First-principles data

[HSE06 ΔSCF on r2SCAN+rVV10 geometries] α-cristobalite SiO2(101) with 4.9 single silanols per nm², O atom (in C7H9MgO3; bonded to 2 O) of the adsorbed product of the step O-Mg(EtCp)* + O3 → O-Mg(EtCpO3)* (earlier: Mg(EtCp)2 binds at O-H and loses EtCp as EtCpH), coverage 0.61 per nm² (remark: its lab check passed, but had no case like this; the product may have lower forms; less sure, as electrons probably drifted into a level that the hole pulls down): O 1s binding energy (referenced to the vacuum level of the adsorbate-free surface, calibrated to one measured line) = 539.17 eV, O 1s relative binding energy (substrate line set to zero) = 1.22 eV
[HSE06 ΔSCF on r2SCAN+rVV10 geometries] amorphous HfO2 with 6.7 OH per nm², surface O atom (bonded to Hf, and to Hf of the adsorbate; level with the adsorbate-free surface's top heavy atom) beside the adsorbed product of the step O-Hf(C5H5)(NMe2)2* + H2O → O-Hf(C5H5)(NMe2)(OH)* + HNMe2 (earlier: HfCp(NMe2)3 binds at O-H and loses NMe2 as HNMe2), coverage 0.84 per nm² (remark: its lab check passed, but had no case like this; one small patch, and a learned potential made the glass; the product may have lower forms): O 1s binding energy (referenced to the vacuum level of the adsorbate-free surface, calibrated to one measured line) = 534.10 eV, O 1s relative binding energy (substrate line set to zero) = -0.25 eV
[HSE06 ΔSCF on r2SCAN+rVV10 geometries] surface-hydroxylated anatase TiO₂(001) (4.7 OH_t/nm²), O atom (bonded to C and Hf) of intact adsorbed Hf(OMe)4, surface coverage 0.78 nm⁻² (remark: its lab check passed, but had no case like this; the real surface's full reconstruction is left out): O 1s binding energy (referenced to the vacuum level of the adsorbate-free surface, calibrated to one measured line) = 536.95 eV, O 1s relative binding energy (substrate line set to zero) = 1.19 eV